Simulation summary

1. Pt2SiTi3 in P4/mmm: optB88-vdW average volume per atom 15.2 Å³ per atom
2. FInSe in C2/m: SevenNet-l3i5+D3(BJ) (machine-learned potential) lowest optical phonon frequency at Γ (imaginary shown as negative) 40.51 cm⁻¹